Calculated properties

formula  space group  system  functional  result
Tl₂Ni₄TbSi₄  I-42m  -  DFT (PBE)  V/N 16 Å³/atom
AlCsSeTe  Fmmm  uniaxial strain ε = +3% along [010]  SCAN  calculated Eg (direct) 2.809 eV
InAlSc₄N₆  C2/m  -  SevenNet-l3i5 (machine-learned potential)  V/N 11 Å³/atom
CuInOTe  Pmm2  2 GPa  WC+SOC  electronic density of states near the Fermi level (within about 0.2 eV) 0.292 states/eV per atom; average vF 3.865 10⁵ m/s